DFT results

We ran r²SCAN+rVV10 on the band of the O-H stretch of weakly hydrogen-bonded OH bonded to Si (the 2nd highest in wavenumber of 3 such; one mode per cell) at the reacting site after the step Hf-O-H* + HfCl4 → Hf-O-HfCl3* + HCl (earlier: HfCl4 binds at O-H and loses Cl as HCl, then H2O replaces the grafted group's Cl with OH, releasing HCl (three times)) on α-cristobalite SiO2(101) with 4.9 single silanols per nm² (1.6 nm² cell) (remark: such values missed their lab check in r2SCAN+rVV10; the product may have lower forms; rough for a hydrogen-bonded group) and found that its anharmonic wavenumber (Morse estimate) is 3497 cm-1.